According to r²SCAN, TlCr2V3S8 (Cm) has a density of 4.61 g/cm³, an energy above competing phases of 4 meV/atom and a cohesive energy of 4.44 eV/atom.

At the r2SCAN+rVV10 level, KTl$_{5}$S$_{3}$ (Cm, #8) shows a density of 7.28 g/cm³, an energy above competing phases of 3 meV/atom and a cohesive energy of 3.00 eV/atom.

At the r²SCAN level, CoAlSi (Cmce, #64) shows a density of 4.78 g/cm³, an energy above competing phases of 87 meV/atom, a cohesive energy of 4.67 eV/atom and a states at Fermi level of 0.13 per eV per atom.

At the GGA-PBE level, RbGd$_{2}$MnO$_{5}$ (P4/mbm, #127) shows a density of 6.93 g/cm³, an energy above competing phases of 66 meV/atom and a cohesive energy of 5.63 eV/atom.

According to GGA-PBE, K$_{2}$TeBr$_{6}$ (P2$_{1}$/c, #14) has a density of 3.37 g/cm³, an energy above competing phases of -43 meV/atom and a cohesive energy of 2.43 eV/atom.

At the r²SCAN level, Pt$_{2}$Sn$_{3}$ (P6$_{3}$/mmc, #194) shows a density of 11.48 g/cm³, an energy above competing phases of -6 meV/atom, a cohesive energy of 4.74 eV/atom and a states at Fermi level of 0.30 per eV per atom.

At the r²SCAN level, Li2C2O4 (P21/c) shows a density of 2.27 g/cm³, an energy above competing phases of 65 meV/atom and a cohesive energy of 5.43 eV/atom.

At the r2SCAN+rVV10 level, Ge2SiO6 (Cmc21) shows a density of 4.64 g/cm³ and a cohesive energy of 5.50 eV/atom.

According to LAK, LiMgP (P4/nmm) has a density of 1.83 g/cm³.

At the r²SCAN level, NiGaO(AsO$_{4}$) (C2/c, #15) shows a density of 5.18 g/cm³, an energy above competing phases of 34 meV/atom and a cohesive energy of 4.60 eV/atom.

According to GGA-PBE, BeGeN2 (Pna21) has a density of 4.84 g/cm³, an energy above competing phases of -152 meV/atom and a cohesive energy of 5.10 eV/atom.

According to r2SCAN+U, NiO (P6$_{3}$/mmc, #194) has a density of 6.75 g/cm³ and an energy above competing phases of 28 meV/atom. As measured, NiO (bunsenite, Fm-3m) has a density of 6.809 g/cm³ (X-ray density).

According to r2SCAN+rVV10, K$_{3}$Bi$_{2}$Br$_{9}$ (P1, #1) has a density of 4.23 g/cm³, an energy above competing phases of 38 meV/atom and a cohesive energy of 2.83 eV/atom.

At the r2SCAN+U level, ScMoBr$_{6}$ (Pmma, #51) shows a density of 3.86 g/cm³ and an energy above competing phases of 28 meV/atom.

At the r2SCAN+rVV10 level, Tl$_{2}$Zn$_{3}$Se$_{4}$ (Ibam, #72) shows a density of 6.82 g/cm³ and a cohesive energy of 2.93 eV/atom.

According to r2SCAN+rVV10, Rb$_{3}$Pd$_{2}$Sc$_{3}$Se$_{10}$ (Cm, #8) has a density of 4.53 g/cm³, an energy above competing phases of 44 meV/atom and a cohesive energy of 4.14 eV/atom.

At the r2SCAN+rVV10 level, Bi2CuO4Br (C2/m) (no spin) shows a density of 7.90 g/cm³ and a cohesive energy of 3.85 eV/atom.

At the r²SCAN level, Na$_{4}$BaO$_{3}$ (Imm2, #44) shows a density of 3.25 g/cm³, an energy above competing phases of 92 meV/atom and a cohesive energy of 3.47 eV/atom.

At the r²SCAN level, NbFeSb (P6$_{3}$mc, #186) (NM calculation) shows a density of 8.77 g/cm³ and a cohesive energy of 4.56 eV/atom.

At the r²SCAN level, K$_{2}$PtSiS$_{4}$ (I4/mcm, #140) shows a density of 3.85 g/cm³, an energy above competing phases of 31 meV/atom and a cohesive energy of 4.07 eV/atom.

According to r²SCAN, V$_{2}$PO$_{4}$F (Cc, #9) has a density of 3.74 g/cm³ and a cohesive energy of 5.44 eV/atom.

According to r2SCAN+rVV10, PbICl (Amm2, #38) has a density of 6.89 g/cm³, an energy above competing phases of 28 meV/atom and a cohesive energy of 3.03 eV/atom.

At the GGA-PBE level, MgV2Ga4 (I4/mmm) shows a density of 6.07 g/cm³, an energy above competing phases of 33 meV/atom, a cohesive energy of 3.42 eV/atom and a states at Fermi level of 0.48 per eV per atom.

According to r²SCAN, LuAgAl (P$\bar{6}$2m, #189) has a density of 8.50 g/cm³, a cohesive energy of 4.01 eV/atom and a states at Fermi level of 0.529 per eV per atom.